Within SCAN, tetragonal hafnium silicate (space group I41md) (remark: doubtful: the result may have an error that comes from the set-up or the analysis) is found to have a conduction-band effective mass of 0.76 m0.